DFT results

We ran PET-OMAD-S (machine-learned potential) on a nanosheet of NbWS2Te2 (space group Cm) (1L) (remark: doubtful: it includes the strain energy of another functional's geometry) and found that its formation enthalpy is -0.59 eV atom⁻¹.
We ran PET-OMAD-S (machine-learned potential) on K4Sn5Si7P12 (space group Pm) and found that its formation enthalpy is -0.23 eV atom⁻¹.
We ran PBE+D4 on GaAl3N4 (space group P3m1) (remark: doubtful: it includes the strain energy of another functional's geometry) and found that its formation enthalpy is -1.34 eV atom⁻¹.
We ran r2SCAN+D3(BJ) on Sc4O3Se2S (space group C2) and found that its formation enthalpy is -2.69 eV atom⁻¹.
We ran MACE-MPA-0 (machine-learned potential) on HfTiNO (space group R3m) and found that its formation enthalpy is -2.15 eV atom⁻¹.
We ran rVV10 on Hg3Bi2S2Cl8 (space group C2/m) and found that its formation enthalpy is -0.89 eV atom⁻¹.
When YIrAl (space group Imma) is calculated with SevenNet-l3i5 (machine-learned potential), the formation enthalpy is -0.89 eV atom⁻¹.
When SnSi2GeO8 (space group P2) is calculated with PBEsol, the formation enthalpy is -2.19 eV atom⁻¹.
When Al5Ga3Te3Se3S2 (space group Pm) is calculated with r2SCAN+D3(BJ), the formation enthalpy is -0.66 eV atom⁻¹.
When a nanosheet of In2SeS (space group P3m1) (1L) is calculated with PBE+D3(BJ), the formation enthalpy is -0.48 eV atom⁻¹.
When K2SnO3 (space group Pnma) is calculated with r2SCAN, the formation enthalpy is -1.83 eV atom⁻¹.
We ran r2SCAN+rVV10 on a sheet of WMo3O12 (space group Amm2) (1 layer) and found that its formation enthalpy is -2.09 eV atom⁻¹.
When HfSn2S2Se4 (space group Cm) is calculated with PBE+D3(BJ), the formation enthalpy is -0.72 eV atom⁻¹.
We ran PET-OMAD-S (machine-learned potential) on SnGe (space group P-6m2) and found that its formation enthalpy is 0.03 eV atom⁻¹.
When Lu2Se3 (space group Immm) is calculated with r2SCAN, the formation enthalpy is -2.09 eV atom⁻¹.
When SiSe2 (space group P3121) is calculated with PBEsol, the formation enthalpy is -0.30 eV atom⁻¹. Measurements on SiSe2 (phase not stated) find a formation enthalpy of -177.6 kJ/mol (single crystal, 298.15 K, fluorine combustion calorimetry).